Simulation summary

Within r2SCAN, Ir$_{5}$Ni$_{2}$Co$_{2}$ in C2/m is found to have a bulk modulus of 283 GPa.

AlRuCrV in F$\bar{4}$3m was studied in r2SCAN, where its electrons per atom (filled shells, V 3d) equals 3.8, its band centre from the Fermi level (filled shells, V 3d) equals -2.34 eV, its electrons per atom (filled shells, Cr 3d) equals 5.1, its band centre from the Fermi level (filled shells, Cr 3d) equals -2.41 eV, its electrons per atom (filled shells, Ru 4d) equals 7.4 and its band centre from the Fermi level (filled shells, Ru 4d) equals -3.10 eV.

Within r²SCAN+rVV10, AlYBaTe$_{4}$ in P2$_{1}$/m is found to have an electron mass (at 13° from a) of 0.41 m_e, an electron mass (along b) of 0.53 m_e and an electron mass (at 13° from the normal to the ab plane) of 0.61 m_e.

GaCuU in P6$_{3}$/mmc was studied in r2SCAN, where its interband ε2 (3 eV) equals 19 and its interband ε2 (5 eV) equals 9.8.